formula & space group & system & method & remark & result \\
\hline
Sr$_3$CaMn$_2$O$_8$ & P4mm & (001) face, O termination above Sr, MnO$_2$ and Ca, from the bulk band edges & DFT-HSE06 & - & electron affinity 2.23 eV \\
Li4TaNb3O12 & R3 & Ta vacancy & r2SCAN with HSE06 band edges & - & (0/-5) transition level above the valence band 2.43 eV; (0/-5) transition level below the conduction band 2.60 eV \\
MgAu$_2$F$_8$ & P2$_1$/c & (011) face, F termination above F, Au, F and F & DFT-r2SCAN & - & Δz of surface F (positive away from the slab center) -0.23 Å \\
LaAu2GaSn & P4/nmm & (101) surface, ending in half a plane of La over AuGa & DFT-r2SCAN & - & Δz of surface La (positive away from the slab center) -0.30 Å \\
UO$_2$(IO$_3$)$_2$ & P2$_1$/c & (001) face, O termination above I, a half layer of O and O & DFT-r2SCAN & - & occupied surface-state energy relative to the VBM 0.24 eV; direction-averaged surface stress (tensile positive) -0.1 N/m \\
α-CoSn$_3$ & - & (100) face, 2 Sn termination above Co & DFT-r2SCAN & - & sphere-integrated magnetic moment of the topmost cobalt atoms 1.45 μ_B \\
Ni3ZnB2 & C2/m & (20-1) surface, ending in B over Ni & DFT-r2SCAN & - & workfunction 4.94 eV \\
orthorhombic HoRu₂SiC(001) slab & Cmcm & terminated by half a plane of HoSi over Ru & DFT-r2SCAN & - & Δz of surface Ho (positive away from the slab center) -0.32 Å; Δz of surface Si (positive away from the slab center) -0.26 Å \\
Er$_3$CuSnS$_7$ & P6$_3$ & (10-10) face, S termination above S and Er & DFT-r2SCAN & 4f levels left out & direction-averaged surface stress (tensile positive) 1.2 N/m \\
scheelite-type BaWO4 & I41/a & neutral O vacancy, O-rich & DFT-r2SCAN & - & formation energy E$_f$ 5.51 eV \\
strontium hexaaluminate (SrAl$_{12}$O$_{19}$) & - & (10-12) face, a half layer of Al termination above AlO & DFT-r2SCAN & - & Δz of surface Al (positive away from the slab center) -0.56 Å \\
wurtzite BeO & - & interstitial H neighboring a F-for-O substitution & DFT-HSE06 & some electrons of F_O–H_i(-4) may be the host's own; F_O–H_i(-4) may not be converged & metastable (-3/-4) transition level above the valence band 8.59 eV; metastable (-3/-4) transition level below the conduction band 0.99 eV \\
β-Lu$_2$Si$_2$O$_7$ & - & (110) face, 2 O termination above Lu, from the bulk band edges & DFT-r2SCAN & - & valence band maximum below the vacuum level 7.37 eV \\
TiRhPtIn & I-4m2 & (101) surface, ending in half a plane of Rh over In and, on the other side, ending in half a plane of Rh over Ti & DFT-r2SCAN & - & mean surface excess energy per unit area 1.88 J/m^2; mean surface stress (f$_{xx}$ + f$_{yy}$)/2 (tension positive) 2.6 N/m \\
SiAsSe$_3$ & R-3 & - & DFT-HSE06 & - & computed monolayer bandgap E$_g$ 2.75 eV \\
CuCrZrS$_4$ & Imma & (001) face, Cu termination above Cr$_2$S$_4$, from the bulk band edges & DFT-HSE06 & - & electron affinity 5.06 eV \\
GeSiO$_4$ & P3$_1$21 & (0001) face, O termination above Si and, on the other side, O termination above Ge & DFT-r2SCAN & - & mean surface excess energy per unit area 1.33 J/m^2; occupied surface-state energy relative to the VBM 1.74 eV; mean surface stress (f$_{xx}$ + f$_{yy}$)/2 (tension positive) -1.8 N/m \\
ScGeSbO$_6$ & P4$_2$nm & vacant O site, Wyckoff 4c, x = 0.21, y = 0.21, z = 0.83, in the chemical potential limit that most favors the defect & r2SCAN with HSE06 band edges & further charges may be stable & E$_{form}$ (E$_F$ at midgap) 1.58 eV \\
CuAlCl4 & P-42c & interstitial Cl, in the growth that favours it most & r2SCAN with HSE06 band edges & further charges may be stable & E$_{form}$ (E$_F$ at midgap) 0.91 eV \\
BaLa2PtO5 & P4/mbm & La on Pt's site & r2SCAN with HSE06 band edges & further charges may be stable & (+1/0) donor level above the valence band 2.78 eV; donor ionization energy (+1/0) 0.89 eV \\
Zn$_2$SnO$_4$ & Cmmm & Sn_Zn–Zn_Sn double antisite, charge: 0 & DFT-r2SCAN & ends as another defect, in which an exchanged atom lies far from the site that it was given; Another defect let the crystal relax to a form that is 15 meV per atom lower, so the crystal is unstable at 0 K, and these numbers are for the undistorted form & energy required to interchange two atoms on nearby lattice sites 0.03 eV \\
Al$_{0.933}$B$_{0.067}$N & P6$_3$mc & random-alloy phase & DFT-HSE06 & - & computed energy band gap 5.65 eV \\
ZnO & - & vacant Zn site neighboring a Na-for-Zn substitution & DFT-HSE06 & the host may rearrange around Na_Zn–v_Zn(0) & defect magnetic moment μ in the q = 0 state 1 μ_B \\
Ba$_3$Sc(CO$_3$)F$_7$ & Cmcm & (010) face, a half layer of F termination above C, from the bulk band edges & DFT-r2SCAN & - & valence band maximum below the vacuum level 7.96 eV \\